First-principles data

1. La3Ta2N6 (I4/mmm, tetragonal): r2SCAN meta-GGA axial thermal expansivity (1/a)(da/dT) at room temperature 6.4 ppm/K, b-axis CTE at room temperature 6.4 ppm/K, α_c(300 K) 11.5 ppm/K
2. alpha-PbAlO(BO3): r2SCAN meta-GGA specific heat c_v at 298 K 0.366 J/(g K)